1. stannite Cu2HgSnSe4 (space group I-42m), +4.5% shear strain between [100] and [001]: DFT (r2SCAN) mean nearest-neighbour distance 2.469 angstrom, min. Sn–1NN distance 2.581 angstrom, maximum distance from Sn to its first-shell neighbors 2.596 angstrom
2. InAg2BiSb2 (space group R3m): DFT-PBE volume per atom 27 Å³ per atom
3. KCu2BN2 (space group I4/mmm): DFT (LDA) volume per atom 11 Å³ per atom
4. ZrGe2N4 (space group R3m), +3% uniaxial strain along [0001]: WC (remark: doubtful) orientationally averaged effective hole mass (harmonic average) 0.328 m₀